Computed values

monoclinic H4Na2O6Te (C2/c, no. 15) / r2SCAN+rVV10 / nearest-neighbour H–O distance 0.99 Å / nearest-neighbour Te–O distance 1.87 Å / nearest-neighbour Na–O distance 2.37 Å